Ti(CH3)/C49-TiSi2(021) (Si-terminated, a < c < b) / optB88-vdW//rev-vdW-DF2 (remark: the same calculation in rev-vdW-DF2 missed its lab check) / formation energy (against Ti(s), CH4(g) and H2(g)): -0.34 eV
adsorbed Si2 on Ni/Si-terminated NiSi(111) / optB88-vdW//rev-vdW-DF2 (remark: the same calculation in rev-vdW-DF2 missed its lab check; an adsorbate's atoms are at most weakly bonded to each other) / formation energy (against SiH4(g) and H2(g)): -0.57 eV